AuCsTeSe₂ (C2/c)
functional: PET-OMat-S+D3(BJ) (machine-learned potential)
remark: without LO-TO splitting
top optical phonon: 224 cm-1